Q: What does DFT (r2SCAN) give for Rb2PO3F (space group Pnma)?
A: The electron effective mass is 0.49 electron masses.

Q: What does DFT (r2SCAN) give for Nb7Fe3B8 (space group P6/mmm)?
A: The formation energy is -0.70 eV per atom.

Task: estimate the DFT (r2SCAN) result for TlCuZrSe3 (space group Cmcm).
Answer: field gradient Vzz (Tl) -3.55 ×10²¹ V/m², field gradient's asymmetry (Tl) 0.25, field gradient Vzz (Cu) 0.88 ×10²¹ V/m², field gradient's asymmetry (Cu) 0.04, quadrupole coupling size (Cu) 4.70 MHz and highest NQR line (Cu) 2.35 MHz

Task: estimate the r²SCAN+rVV10 result for BiBr11 (space group P-1).
Answer: mean Bader basin volume (Bi) 23.9 Å³ and mean Bader basin volume (Br) 35.8 Å³

Task: estimate the DFT (r2SCAN) result for La3Au4Si4 (space group Immm).
Answer: electrons per atom (filled shells, Si 3p) 3.1 and band centre from the Fermi level (filled shells, Si 3p) -3.05 eV

Task: estimate the r²SCAN+rVV10 result for C27H34N6RuSi3 (space group R3).
Answer: electrons per atom (filled shells, N 2p) 3.6, band centre from the valence band top (filled shells, N 2p) -5.51 eV, electrons per atom (filled shells, H 1s) 0.6, band centre from the valence band top (filled shells, H 1s) -5.57 eV, electrons per atom (filled shells, Ru 4d) 7.4 and band centre from the valence band top (filled shells, Ru 4d) -1.06 eV

Task: estimate the DFT (r2SCAN) result for Y6In2BO (space group Fm-3m).
Answer: mean Bader basin volume (Y) 18.1 Å³, mean Bader basin volume (In) 46.3 Å³, mean Bader basin volume (B) 22.4 Å³ and mean Bader basin volume (O) 13.9 Å³

Task: estimate the r²SCAN+rVV10 result for Tl2CaUSe4 (space group P2/m).
Answer: energy above hull 8 meV/atom, cohesive energy 4.32 eV/atom, density 7.11 g/cm³ and formation energy with spin-orbit coupling -1.313 eV/atom